Computed values

- Rb₂In₂PbSn [P4mm], +1.8% shear, axes [001] and [110]: HISS ΔE vs. the undeformed cell 0.190 meV/atom, stress in shear 0.099 GPa
- TaVIr₂O₈ [Immm], -0.5% (001) biaxial strain: PET-OMat-S (machine-learned potential) ΔE vs. the undeformed cell 1.019 meV/atom, average of the two in-plane principal stresses (tension taken as positive) -2.906 GPa
- GaBP₂ [R3m]: PBEsol V/N 16 Å3/atom
- Na₂LiAsSe₄ [I4̄]: rMGGAC calculated bandgap 1.7 eV
- La₃CuO₆ [P2/m]: AM05 ΔEf -2.7 eV atom⁻¹
- NbVAu2 [P4/mmm], -1.5% biaxial strain in the (110) plane: PBEsol+DMFT calculated bandgap 0.0 eV
- AgAcPH [P4/nmm]: HSE06 calculated bandgap 0.5 eV
- ordered MgSe₀.₄Te₀.₆ [I4̄m2], +1.6% [001] uniaxial strain, lateral dimensions fixed: r2SCAN minimum optical phonon frequency ω_min at the Γ point (imaginary modes negative) 42.67 cm^-1, ⟨ε∞⟩ 4.729, polarization-averaged long-wavelength refractive index 2.175, birefringence (ne − no) 0.006